Calculated properties

IrRhGe4 in I41/amd, (100) surface, 8.3 Å film; r2SCAN+SOC; E_vac − EF 4.72 eV
NaScP2S6 in Fdd2, substitutional Ge impurity at the P site, doped with 25% germanium; LDA (remark: doubtful); M_tot per cell 0.280 μ_B; largest local spin magnetic moment μ_spin 0.031 μ_B
NbS in P3m1, Gd substituting for Nb, 1 in 18; PBEsol; substitutional energy -1.07 eV
NaAuSe2 in P21/c, (010) surface, 16.7 Å film; vdW-DF3-opt2; calculated smallest valence-to-conduction band gap at the same k-point 0.211 eV
PbCdI4 in C2/m, sheet, 2 layers; HSE06+D3; electron affinity (EA) 3.63 eV
Cd4SnGeO8 in C2/m, neutral O vacancy (next to 1 Ge), 28-atom cell; HISS; calculated widest DOS gap near the Fermi level EF 1.022 eV; calculated E_gap (HOMO-LUMO) 1.022 eV
CoAg2Al2 in I4mm, substitutional In impurity at the Al site (12-fold site), 1 out of 10; PBEsol; substitutional energy 0.47 eV
(11-20) ZrNiAuAl surface in P-3m1, slab thickness = 10.6 Å; r2SCAN; E_surf 1.81 J m⁻²